At the LC-ωPBE-D3(BJ)/SMD//B3LYP-D4 level, the aqueous cleavage of the Si-Ge bond of Si(OH)2F-GeH3 (a cluster model of SiGe) by F⁻ (3 further explicit waters, etchant at 1 mol/L, associative path) (remark: this method missed its lab check) shows a G_rel of the reactant complex (RC) at 25 °C, with the infinitely separated reactants set to zero of 15.8 kJ/mol, a Gibbs energy of activation Δ‡G for TS1 measured from the isolated reactants (formation of the Si-F bond, 25 °C) of 32.7 kJ/mol, a free energy of intermediate 1 (adduct) at 25 °C with respect to the separated reactants of 12.2 kJ/mol, a ΔG_TS2 relative to the free reactants (Si-Ge breaking, T = 25 °C) of 59.8 kJ/mol, a relative free energy of the bond-cleaved second intermediate bearing a new group on its center (25 °C, sum of isolated reactants set to zero) of 32.2 kJ/mol and a G_rel of the 3rd TS (H transfer, T = 25 °C, zero at separated reactants) of 31.0 kJ/mol.
At the ωB97M-V/SMD//B3LYP-D4 level, the aqueous-phase scission of the Si-C linkage by H3PO4 in the Si(OSiH3)(OH)2-CH3 cluster representing a low-κ SiCOH dielectric (reactants plus 3 explicit H2O, etchant conc. 1 M, direct non-adduct route) (remark: this method missed its lab check) shows a G_rel of the reactant complex (RC) at 25 °C, with the infinitely separated reactants set to zero of 15.4 kJ/mol, a Gibbs free energy of activation from the separated reactants, Si–O forming, Si–C breaking, 3 H transferred, T = 25 °C of 180.4 kJ/mol and a relative Gibbs energy of the post-reaction complex (25 °C, separated reactants as zero) of -78.1 kJ/mol.
According to ωB97M-V/C-PCM//B3LYP-D4, the aqueous cleavage of the Si-O bond of Si(OH)3-OGe(OH)3 (a cluster model of SiGe's oxide) by water (helped by NH3) (3 further explicit waters, etchant at 1 mol/L, associative path) (remark: this method missed its lab check) has a G_rel of the reactant complex (RC) at 25 °C, with the infinitely separated reactants set to zero of 2.0 kJ/mol, an activation free energy ΔG‡ from the isolated reactants to TS1 at 25 °C (H transfer with formation of the Si-O bond) of 51.6 kJ/mol, a G_rel of the intermediate (adduct, 25 °C, separated reactants as reference) of 30.2 kJ/mol, a ΔG_TS2 relative to the free reactants (Si-O breaking, T = 25 °C) of 61.0 kJ/mol and a relative Gibbs energy of the post-reaction complex (25 °C, separated reactants as zero) of 21.3 kJ/mol.
At the ωB97M-V/SMD//B3LYP-D4 level, the aqueous cleavage of the Si-N bond of SiH(OH)2-NHSiH3 (a cluster model of silicon nitride) by F⁻ with NH4⁺ (3 further explicit waters, etchant at 1 mol/L, its parts already together, associative path) (remark: this method missed its lab check) shows a G_rel of the reactant complex (RC) at 25 °C, with the infinitely separated reactants set to zero of 17.2 kJ/mol, a Gibbs energy of activation Δ‡G for TS1 measured from the isolated reactants (formation of the Si-F bond, 25 °C) of 33.7 kJ/mol, a free energy of intermediate 1 (adduct) at 25 °C with respect to the separated reactants of 26.5 kJ/mol, a Gibbs free energy of the second transition state (H transfer) relative to the separated reactants at 25 °C of 57.8 kJ/mol, a G_rel of intermediate 2 (adduct, 25 °C, reference: reactants at infinite separation) of 12.6 kJ/mol and a ΔG(TS3, Si–N cleavage + H transfer) vs. separated reactants at 25 °C of 17.6 kJ/mol.